Computed values

When rhombohedral PtCoF6 (space group R-3, no. 148) is calculated with r2SCAN+U, the G is 26.8 GPa, the Young's modulus E is 66.4 GPa, the Poisson ratio (ν) is 0.24, the ρ is 6.20 g cm⁻³, the bulk modulus (K) is 39.6 GPa and the Ranganathan–Ostoja-Starzewski anisotropy index is 3.1. In experiments on it, the density is 6.09 g/cm³ (LiSbF6 type, powder).

When monoclinic TiLa2Na3S6 (space group C2/m, no. 12) is calculated with HSE06, the maximum magnitude of the atomic-sphere moment μ(Ti) is 0.83 μB.

When NaAc2NbO6 (space group P21/c) is calculated with r²SCAN, the hull distance is 0.0 meV per atom, the cohesive energy per atom is 6.43 eV atom⁻¹, the ρ is 7.60 g cm⁻³ and the ΔHf (incl. SOC) is -3.265 eV atom⁻¹.

When triclinic PdFe2CsBr8 (space group P1, no. 1) is calculated with r2SCAN+U+rVV10, the electron effective mass along [1−10] is 0.76 m0 and the electron effective mass along the c axis is 7.9 m0.

When hexagonal Ni6MgGe6 (space group P6/mmm, no. 191) is calculated with r²SCAN, the closest Ni–Ge contact distance is 2.43 Å, the nearest-neighbour Ge–Ge distance is 2.50 Å and the closest Mg–Ge contact distance is 2.65 Å.

When tetragonal IrRh4Fe5 (space group P4/mmm, no. 123) is calculated with r²SCAN, the PDOS(EF) of iron 3d orbitals per eV per atom of Fe is 1.29, the PDOS(EF) of rhodium 4d orbitals per eV per atom of Rh is 0.27 and the PDOS(EF) of iridium 5d orbitals per eV per atom of Ir is 0.23.

We ran r²SCAN on Hf2ZrCo (space group P4/mmm) and found that its real part of the dielectric constant at a wavelength of 633 nm is -1.4 and its optical dielectric constant (imaginary part, 633 nm) is 21.

We ran r2SCAN+U+rVV10 shifted to the HSE06 gap on YMnInBr6 (space group P-31c) and found that its n⊥c (λ = 589 nm) is 2.04 and its real part of the refractive index for E ∥ c at 589 nm is 2.05.